Task: estimate the DFT (PBEsol) result for Al2InNSb2 (space group #8).
Answer: formation energy -0.24 eV per atom

Task: estimate the vdW-DF2 result for O (space group I4/mmm) (at 6 GPa).
Answer: calculated bandgap 0.00 eV

Task: estimate the LAK result for PtW3Nb2 (space group #65).
Answer: N(E) within ~0.2 eV of EF 0.935 states/eV per atom

Q: What does SCAN give for spinel copper thiochromite (initialized in the I41/amd phase) (remark: doubtful: it includes the strain energy of another functional's geometry)?
A: The formation energy is -0.95 eV per atom.